Computed values

We ran PBE on a neutral gold monovacancy (V<sub>Au</sub>) (next to 1 Au and 2 Sb) in Au<sub>3</sub>La<sub>2</sub>Sb in Pmm2, no. 25 (under +1% of biaxial strain in the (001) plane (on the ordered crystal's own axes), 24-atom cell) and found that its electronic density of states near the Fermi level (within about 0.4 eV) is 0.649 states/eV per atom.

When LuRh3B2 in P6/mmm is calculated with optB88-vdW, the electronic density of states near the Fermi level (within about 0.4 eV) is 0.369 states/eV per atom.

When a chlorine substitutional on phosphorus (Cl<sub>P</sub>) in ThCr2Si2-type Co<sub>2</sub>LaP<sub>2</sub> (10% Cl) is calculated with AM05, the electronic density of states near the Fermi level (within about 0.4 eV) is 0.872 states/eV per atom.

We ran r²SCAN on a silver substitutional on magnesium (Ag<sub>Mg</sub>) in C15 LaMg<sub>2</sub> in Fd-3m, no. 227 (1 in 16) and found that its electronic density of states near the Fermi level (within about 0.4 eV) is 0.861 states/eV per atom.

When a hafnium substitutional on tantalum (Hf<sub>Ta</sub>) in δ-Ni<sub>3</sub>Ta (1 in 8) is calculated with r²SCAN, the electronic density of states near the Fermi level (within about 0.4 eV) is 0.602 states/eV per atom.

When a lead substitutional on copper (Pb<sub>Cu</sub>) in GaCuTe<sub>2</sub> in R3m, no. 160 (1 in 7) is calculated with r²SCAN, the electronic density of states near the Fermi level (within about 0.4 eV) is 0.225 states/eV per atom.

We ran PBEsol on Al<sub>4</sub>RhRu<sub>3</sub> in Im-3m, no. 229 and found that its electronic density of states near the Fermi level (within about 0.4 eV) is 0.654 states/eV per atom.

We ran r²SCAN on W substituting for Nb in VNbS4 in P-6m2 (1 in 4) and found that its electronic density of states near the Fermi level (within about 0.4 eV) is 0.363 states/eV per atom, its spin polarization near the Fermi level is -2.09 %, its total magnetic moment per cell is 4.138 μ_B and its maximum local spin moment is 0.993 μ_B.